First-principles data

We ran PET-OMAD-S (machine-learned potential) on GaAlNP (P3m1) (-3% biaxial strain in the (10-10) plane) (remark: without LO-TO splitting) and found that its ω_max(Γ) is 696 cm-1. When ordered Sn₀.₂₅Ge₁.₇₅Pb (Cm) is calculated with r²SCAN (remark: doubtful: it includes the strain energy of another functional's geometry), the formation enthalpy is 0.20 eV per atom. When FeNiO2 (C2/m) (+1% uniaxial strain along [010]) is calculated with GGA-PBEsol, the lattice constant a is 5.333 angstrom, the lattice parameter b is 2.870 angstrom, the cell parameter along the c axis is 4.977 angstrom, the crystallographic density Dx is 6.681 g/cm3, the average nearest-neighbor distance is 2.058 angstrom and the smallest first-neighbour distance of oxygen is 2.048 angstrom. In experiments on unstrained PtO2 (α, P-3m1), the highest zone-centre phonon is 560 cm⁻¹ (Eg, highest of Raman-active modes only, Raman scattering). When beta-PtO2 (Pnnm) (+2.4% biaxial strain in the (001) plane) is calculated with GGA-PBE (remark: without LO-TO splitting), the ω_max(Γ) is 630 cm-1. When a sheet of CrFeBr6 (+1.6% biaxial strain in its plane) is calculated with GGA-PBEsol (remark: not the ground state), the magnetization M is 1.00 μ_B/atom. When a sheet of InSbSTe2 is calculated with GGA-PBE (remark: doubtful), the ionisation energy is 5.28 eV. We ran DFT-LDA on Na₃SbSeS₃ (R3m) (-2.25% equibiaxial strain in (0001), other strain components zero) and found that its theoretical direct gap Eg,dir is 1.524 eV. We ran GGA-PBE on MgCdHg₂S₄ (Pmm2) and found that its formation enthalpy is -0.61 eV per atom.